{"formula": "AlCr4V5", "sg": "P4/mmm, No. 123", "xc": "r²SCAN + SOC", "magnetic anisotropy constant K [MJ/m³]": -0.24, "magnetic anisotropy energy (MAE) [meV per magnetic atom]": -0.022}
{"formula": "Ni7PdRh2", "sg": "P-1, No. 2", "xc": "r²SCAN + SOC", "magnetic anisotropy constant K [MJ/m³]": 0.41, "magnetic anisotropy energy (MAE) [meV per magnetic atom]": 0.034, "magnetic anisotropy field H_K [T]": 1.4, "magnetic hardness parameter √(K/(μ₀M_s²))": 0.95, "upper limit of the energy product [kJ/m³]": 113}
{"formula": "F2I2Ni", "sg": "Cmmm, No. 65", "xc": "r²SCAN+U+rVV10", "fraction of daylight transmitted by a 10-nm-thick film [%]": 62}
{"formula": "B3O6Sb", "sg": "C2, No. 5", "case": "temperature: 600 K", "xc": "r²SCAN", "a-axis phonon thermal conductivity κ_ph [W/(m K)]": 6.0, "lattice thermal conductivity along the b axis [W/(m K)]": 2.7, "κ_lat (c axis) [W/(m K)]": 2.8}
{"formula": "Ca2O4Pd", "sg": "Pbam, No. 55", "case": "Ca_i center, assuming phase equilibrium with the bulk decomposition products", "xc": "r²SCAN with HSE06 band edges", "remark": "further charges may be stable", "formation energy in the +2 charge state with the Fermi level at the valence band maximum [eV]": 1.79}
{"formula": "AlGaAs2(001) [zincblende (100)] with a Ca3Ti2O7(100) overlayer", "xc": "r²SCAN+rVV10 with HSE06 band edges", "remark": "this method missed its lab check", "electron barrier from AlGaAs2 into Ca3Ti2O7 [eV]": -0.96}
{"formula": "CoCrZr metallic glass (atomic ratio Co:Cr:Zr = 63:20:17)", "xc": "r²SCAN", "remark": "a learned potential made the glass", "mean coordination by solid-angle shells": 12.315, "mean bond length by solid-angle shells [Å]": 2.66}
{"formula": "Cu2Se3SiTeZn", "sg": "Cm, No. 8", "xc": "GW (G₀W₀@r²SCAN)", "theoretical E_g [eV]": 1.41}